rearranged form of amorphous InGaZnO4 with OH, then modified (added HF: 6.9 per nm²), recoil ejection of GaF2 from the surface, kick along the outward normal to the group GaF2 as a whole, which has 2 Ga-O bonds to the surface and whose Ga lies 1.08 Å below the highest atom, 1.16 nm² cell at 0 K, one trajectory after a recoil of 11.92 eV by r2SCAN molecular dynamics (remark: a learned potential made the glass) → largest force drawing GaF$_{2}$ back toward the surface 5.28 eV/Å, height gain of the GaF$_{2}$ at peak restoring force 1.02 Å, polar angle of the GaF$_{2}$ flight direction upon escape from the surface 16 °, lateral center-of-mass kinetic energy of GaF$_{2}$ upon detachment from the surface 0.07 eV, rotational and vibrational kinetic energy of GaF$_{2}$ on leaving the surface 0.05 eV, kinetic energy in the slab upon escape of the GaF$_{2}$ species 1.71 eV